LAK predicts that trigonal Ti₈Al₄CN₃ (P3̄m1) (+2% biaxial strain in the (0001) plane) has a mean density of states in a window of roughly ±0.4 eV centred on EF of 0.422 states/eV per atom.
r2SCAN meta-GGA gives orthorhombic Nb₃Ru₂Al₇ (Fmmm) (-1% biaxial strain in the (100) plane) a mean density of states in a window of roughly ±0.4 eV centred on EF of 0.647 states/eV per atom, an elastic strain energy of 3.402 meV per atom and a mean in-plane stress σ∥ (positive = tensile) of -3.245 GPa.
DFT-LDA gives hexagonal rhenium sulfide selenide (P6̄m2) a mean density of states in a window of roughly ±0.4 eV centred on EF of 0.720 states/eV per atom.
GFN1-xTB (tight binding) predicts that NbW3S8 (Pmm2) (-0.5% biaxial strain in the (010) plane) has a mean density of states in a window of roughly ±0.4 eV centred on EF of 0.307 states/eV per atom, an elastic strain energy of 0.452 meV per atom and a mean in-plane stress σ∥ (positive = tensile) of -1.047 GPa.
DFT (PBEsol) gives orthorhombic Zr₃TiN₄ (Imma) a mean density of states in a window of roughly ±0.4 eV centred on EF of 0.376 states/eV per atom and a ΔE vs. P4/mmm order of -0.127 meV per atom.
DFT (PBEsol) predicts that orthorhombic Rh₅CoAl₆ (Cmmm) (remark: doubtful) has a mean density of states in a window of roughly ±0.4 eV centred on EF of 0.330 states/eV per atom.
r2SCAN meta-GGA gives Cd3Sn2MgS6 (P4mm) (remark: doubtful) a mean density of states in a window of roughly ±0.4 eV centred on EF of 0.075 states/eV per atom.
PBE+rVV10L gives monoclinic VSnSe₄ (P2/m) (-4.5% uniaxial strain along [010]) a mean density of states in a window of roughly ±0.4 eV centred on EF of 0.520 states/eV per atom and a largest local spin magnetic moment μ_spin of 0.991 Bohr magnetons.
DFT (PBE) gives Ge3As4 (P63/m) a mean density of states in a window of roughly ±0.4 eV centred on EF of 0.278 states/eV per atom.
As measured, unstrained Mn3AgN (Pm-3m) has an ordered moment of 3.1 μB (for Mn). DFT (PBEsol) gives tetragonal Mn₃AgN (P4̄m2) (-2% biaxial strain in the (001) plane) a mean density of states in a window of roughly ±0.4 eV centred on EF of 0.873 states/eV per atom, a largest local spin magnetic moment μ_spin of 2.709 Bohr magnetons and a mean in-plane stress σ∥ (positive = tensile) of -6.555 GPa.
SCAN gives orthorhombic TiNb₃O₈ (Immm) a mean density of states in a window of roughly ±0.4 eV centred on EF of 0.348 states/eV per atom.
DFT (PBEsol) gives tetragonal Ti₃Si (P4₂/n) a mean density of states in a window of roughly ±0.4 eV centred on EF of 1.149 states/eV per atom.
PW91 predicts that hexagonal V₄InC₃ (P6₃/mmc) (+4.5% biaxial strain in the (0001) plane) has a mean density of states in a window of roughly ±0.4 eV centred on EF of 0.705 states/eV per atom.
r2SCAN meta-GGA predicts that hexagonal W₂MoReS₈ (P6̄m2) has a mean density of states in a window of roughly ±0.4 eV centred on EF of 0.205 states/eV per atom, a DOS spin polarization near EF of 45.67 % and a largest local spin magnetic moment μ_spin of 0.726 Bohr magnetons.
DFT (PBEsol) gives monoclinic Zr₇NiSi₈ (Pm) a mean density of states in a window of roughly ±0.4 eV centred on EF of 0.453 states/eV per atom.
WC predicts that Nb3Te4 (P63/m) (-3% uniaxial strain along [1-100], other dimensions held) has a mean density of states in a window of roughly ±0.4 eV centred on EF of 0.443 states/eV per atom.
DFT (PBEsol) predicts that orthorhombic W₂MoN₃ (Imm2) (+2.4% biaxial strain in the (001) plane) has a mean density of states in a window of roughly ±0.4 eV centred on EF of 0.555 states/eV per atom, an elastic strain energy of 27.06 meV per atom and a mean in-plane stress σ∥ (positive = tensile) of 17.47 GPa.
DFT (PBE) gives MnFeNi2P2 (Pmn21) (+2% uniaxial strain along [100]) a mean density of states in a window of roughly ±0.4 eV centred on EF of 0.704 states/eV per atom, a DOS spin polarization near EF of -45.38 %, a largest local spin magnetic moment μ_spin of 2.115 Bohr magnetons, an elastic strain energy of 2.519 meV per atom and a stress along the uniaxial loading direction (positive for tension) of 3.600 GPa.
AM05 predicts that tetragonal Pd₆GeSi₅ (P4mm) has a mean density of states in a window of roughly ±0.4 eV centred on EF of 0.250 states/eV per atom.
DFT-LDA gives monoclinic Sn₅CdO₆ (Pm) (on the lattice of Sn5ZnO6) a mean density of states in a window of roughly ±0.4 eV centred on EF of 0.105 states/eV per atom.
vdW-DF-cx gives tetragonal RuFe₂Pd (P4/mmm) (-2.4% biaxial strain in the (001) plane) (remark: doubtful) a mean density of states in a window of roughly ±0.4 eV centred on EF of 1.242 states/eV per atom and a largest local spin magnetic moment μ_spin of 2.962 Bohr magnetons.
DFT-LDA predicts that monoclinic Hf₂SSeTe₂ (Cm) (-2% biaxial strain in the (100) plane) has a mean density of states in a window of roughly ±0.4 eV centred on EF of 0.242 states/eV per atom.
PW91 predicts that orthorhombic Co₃NiSi₈ (Cmmm) (at 4 GPa) has a mean density of states in a window of roughly ±0.4 eV centred on EF of 0.272 states/eV per atom.
MS2 gives alpha-pentatantalum trisilicide (I4/mcm) a mean density of states in a window of roughly ±0.4 eV centred on EF of 0.362 states/eV per atom.